Q: What does r2SCAN meta-GGA give for LiKSi₂O₅ (No. 4)?
A: The ρ is 2.48 g/cm^3 and the cohesive energy of the solid is 5.67 eV/atom.